Computed values

[r2SCAN] LaAg2Al2 in I4/mmm, No. 139: density of states within about 0.2 eV of the Fermi level = 0.556 states/eV per atom